First-principles data

## ordered Hf$_{0.5}$Ti$_{1.5}$Ga (Pmc2$_{1}$, no. 26)
r²SCAN results
a-axis lattice constant: 3.499 Å
length of lattice vector b: 8.346 Å
lattice constant c: 7.146 Å
density: 7.345 g/cc
mean nearest-neighbour (NN) spacing: 2.648 Å
shortest nearest-neighbor distance: 2.540 Å

## Hg$_{3}$Ta (Pm$\bar{3}$m, no. 221), $\mathrm{Pb_{Hg}}$, x_Pb = 16.7%
PBEsol results
D(E) averaged from about 0.4 eV below to about 0.4 eV above E$_{F}$: 0.526 states/eV per atom

## AlCaGa$_{3}$ (I4mm, no. 107), $\mathrm{V_{Ca}}$ (q = 0), 25-atom host supercell, chemical potentials taken from the elemental phases
AM05 results
remark: doubtful: it includes the strain energy of another functional's geometry
E$_{form}$: 2.53 eV

## Cl$_{4}$GaOTa (C2, no. 5), nanosheet, 1-layer-thick film
rVV10 results
calculated minimum direct band gap: 2.463 eV

## BaCu2Se2 (Pnma)
r²SCAN results
remark: doubtful: it includes the strain energy of another functional's geometry
ΔE$_{f}$: -1.05 eV/atom

## AlN (P$\bar{6}$m2, no. 187)
evGW0@r2SCAN results
calculated energy gap: 3.49 eV
lab value: AlN (wurtzite, P63mc): band gap 6.2 eV (300 K, direct)

## S$_{5}$Se$_{5}$Sn$_{3}$Zr$_{2}$ (P3m1, no. 156), $\mathrm{V_{Zr}}$ (q = 0) (next to 3 S and 3 Se), calculated in a cell of 45 atoms
HSE06+D3(BJ) results
calculated largest energy gap near the Fermi level: 1.081 eV
calculated energy separation between the highest filled and lowest empty states: 1.081 eV

## D019 Ir$_{3}$Mo(10$\bar{1}$0), slab thickness = 4.7 Å
r²SCAN results
work function Φ: 4.94 eV

## HgTe$_{3}$Zn$_{2}$ (Cm, no. 8), $\mathrm{V_{Zn}}$ (q = 0), 30-atom host supercell, chemical potentials taken from the elemental phases
LDA results
remark: doubtful
E$_{form}$: 1.83 eV

## CN$_{4}$Nb$_{2}$Ti$_{3}$ (C2/m, no. 12), $\mathrm{Hf_{Ti}}$ (next to 2 C and 4 N), x_Hf = 16.7%
r²SCAN results
remark: doubtful: the cells may differ in a second way, such as a distortion that only some of them made, so their differences needn't come from the stated change
D(E) averaged from about 0.4 eV below to about 0.4 eV above E$_{F}$: 0.335 states/eV per atom

## BaBrFN$_{2}$Sr$_{3}$ (P2/m, no. 10)
SevenNet-0+D3(BJ) (machine-learned potential) results
Hill shear modulus: 23.47 GPa
VRH-averaged elastic modulus E: 60.80 GPa
highest Γ-point phonon frequency of the simulation cell: 368.2 1/cm
mixing energy relative to Ba$_{4}$N$_{2}$FBr and Sr$_{4}$N$_{2}$FBr in the R$\bar{3}$m structure: 12.12 meV per atom
VRH Poisson's ratio: 0.295
v$_{L}$ (polycrystal): 4.096 km s⁻¹

## GeSi$_{2}$Ti$_{3}$Zr$_{3}$(10$\bar{1}$0) (P$\bar{6}$2m, no. 189), slab thickness = 18.2 Å
HSE06 results
D(E) averaged from about 0.2 eV below to about 0.2 eV above E$_{F}$: 0.551 states/eV per atom

## Al$_{2}$AsIn$_{8}$PSb$_{8}$ (C222, no. 21)
HSE06 results
mixing energy relative to In$_{4}$AlPSb$_{4}$ and In$_{4}$AlAsSb$_{4}$ in the I$\bar{4}$m2 structure: -0.357 meV per atom

## GeMnTa (P$\bar{6}$2m, no. 189), $\mathrm{Nb_{Ta}}$, 1 in every 9 substituted
HSE06 results
D(E) averaged from about 0.4 eV below to about 0.4 eV above E$_{F}$: 0.352 states/eV per atom
spin polarization around the Fermi energy: 28.73 %
net spin magnetic moment per cell: 28.47 μ_B
highest spin magnetic moment among all atomic sites: 3.580 μ_B

## C$_{2}$GaNb$_{4}$P(11$\bar{2}$0) (P$\bar{6}$m2, no. 187), slab thickness = 8.0 Å
PBEsol results
D(E) averaged from about 0.2 eV below to about 0.2 eV above E$_{F}$: 0.646 states/eV per atom

## Ca$_{5}$Ge$_{3}$H (I4/mcm, no. 140)
HSE06 results
D(E) averaged from about 0.4 eV below to about 0.4 eV above E$_{F}$: 0.415 states/eV per atom

## clinopyroxene GeMgO$_{3}$ (C2/c, no. 15), $\mathrm{P_{O}}$ (site 2 of 3), 1 in every 24 substituted
SCAN results
remark: doubtful: it includes the strain energy of another functional's geometry
substitutional energy: 6.92 eV

## C$_{4}$Hf$_{5}$N (C2/m, no. 12), $\mathrm{V_{Hf}}$ (q = 0) (next to 4 C and 2 N), calculated in a cell of 30 atoms
HSE06 results
D(E) averaged from about 0.4 eV below to about 0.4 eV above E$_{F}$: 0.176 states/eV per atom

## Sc2PAs (P4/mmm), neutral Li interstitial, 32-atom cell, from the pure elements
r2SCAN+SOC results
remark: doubtful: it includes the strain energy of another functional's geometry
E$_{form}$: 0.59 eV

## Cr$_{6}$PtRh$_{5}$ (Immm, no. 71)
PET-OMat-S (machine-learned potential) results
remark: without LO-TO splitting
top zone-centre optical mode: 256 1/cm

## Ra2TeF2 (I4/mmm), Sb substituting for Te, 1 in 5
BEEF-vdW results
remark: doubtful: differences from other cells or methods may come from unequal k-meshes, smearings or other settings
highest spin magnetic moment among all atomic sites: 0.223 μ_B

## Cr$_{2}$VW(110) (Fm$\bar{3}$m, no. 225), slab thickness = 6.2 Å
r²SCAN results
D(E) averaged from about 0.2 eV below to about 0.2 eV above E$_{F}$: 1.172 states/eV per atom

## Mg$_{3}$MnN$_{3}$ (Cmcm, no. 63), $\mathrm{P_{N}}$ (6-fold site), 1 in every 12 substituted
DD-PBE0 results
calculated largest energy gap near the Fermi level: 0.993 eV
calculated energy separation between the highest filled and lowest empty states: 0.993 eV
net spin magnetic moment per cell: 0.000 μ_B
highest spin magnetic moment among all atomic sites: 1.720 μ_B

## Fe$_{2}$MnNi$_{2}$Pd (P4mm, no. 99)
r²SCAN results
magnetic moment per atom: 1.90 μB per atom

## Ni$_{6}$Ti$_{7}$ (R$\bar{3}$m, no. 166)
PBEsol results
bulk modulus: 169 GPa

## CoGa$_{3}$Hf$_{3}$(100) (C2/m, no. 12), slab thickness = 9.3 Å
r²SCAN results
γ$_{surf}$: 2.02 J m⁻²

## ZrTaSi (I4/mmm), (001) surface, 21.9 Å film
LDA results
work function Φ: 3.37 eV

## PtTi$_{2}$(100) (I4/mmm, no. 139), slab thickness = 9.4 Å
MS-PBEl results
D(E) averaged from about 0.2 eV below to about 0.2 eV above E$_{F}$: 0.778 states/eV per atom

## Co$_{2}$MoTi$_{3}$, film, in (101) orientation,, parent-cubic {310} orientation, thickness of about 9 Å, with replacement of the outermost cobalt by ruthenium
r²SCAN results
remark: doubtful
work function Φ: 3.95 eV

## SrLaAuGe (F-43m), (110) surface, 10.6 Å film
PET-OMat-S (machine-learned potential) results
γ$_{surf}$: 0.54 J m⁻²

## In4AlAs5 (I-4), (100) surface, 9.5 Å film
r²SCAN results
γ$_{surf}$: 0.90 J m⁻²

## GeS$_{2}$(010) (Fdd2, no. 43), slab thickness = 9.4 Å
r²SCAN results
γ$_{surf}$: 0.32 J m⁻²